First-principles data

Q: What does r2SCAN+rVV10 give for copper germanium telluride (space group Imm2)?
A: The DOS at the Fermi level is 0.15 per eV per atom.